DFT results

[PBEsol on rescaled r2SCAN geometries (VASP)] GaAs (F-43m), C on Ga's site at the coherent twin boundary on (111), a rotation twin, charge +1, relative to its site in the bulk on the polar fault's lower-energy side (remark: not checked against measurements; uncertain by about 0.005 eV from the potential step across the fault): E_site (hexagonal stacking, 1.2 Å from the fault midplane toward the anion face) = 0.018 eV, site energy at 2.0 Å from the fault center toward the cation face (cubic stacking) = -0.039 eV
[r2SCAN (VASP)] GaSb (F-43m), Zn on Ga's site at the antiphase boundary on (110), charge -1, relative to its site in the bulk (remark: not checked against measurements): site energy ΔE with a coordination shell of 1 Ga and 3 Sb, 1.0 Å from the central plane of the planar defect = 0.202 eV, site energy ΔE for 4-fold Sb coordination, 3.3 Å from the central plane of the planar defect = -0.021 eV, site energy ΔE for 4-fold Sb coordination, 5.4 Å from the central plane of the planar defect = 0.006 eV
[r2SCAN (VASP)] cubic GaP (F-43m, cubic), Na occupying an interstitial site at an APB on the (110) plane, after sliding sideways from the ideal structure, charge +1, relative to its lowest site in the bulk (remark: not checked against measurements): site energy ΔE for 4-fold P coordination, 6.8 Å from the central plane of the planar defect = 0.166 eV, site energy ΔE for 4-fold P coordination, 8.7 Å from the central plane of the planar defect = 0.166 eV
[PBEsol on rescaled r2SCAN geometries (VASP)] cubic Si (Fd-3m, cubic), As solute atom at an Si lattice site, coherent TB on (111),, charge 0, with its carrier, as in a heavily doped crystal, relative to its site in the bulk (remark: not checked against measurements): E_seg (hexagonal stacking, 1.2 Å from the fault midplane) = -0.019 eV, site energy at 2.0 Å from the fault center (cubic stacking) = -0.020 eV